When Sc2Ge2Te5 in P-3m1 (uniaxial strain ε = +2.4% along [11-20]) is calculated with rev-vdW-DF2, the lattice constant a is 4.179 Å, the crystal density is 5.579 g cm⁻³, the ⟨dNN⟩ is 2.916 Å, the distance from tellurium to the closest atom in its first coordination shell is 2.842 Å, the maximum distance from Te to its first-shell neighbors is 3.088 Å and the mean lateral strain ε_lat is -0.592 %. When Pb2SbVO6 in Pmm2 is calculated with MACE-MPA-0 (machine-learned potential), the compression modulus is 52 GPa.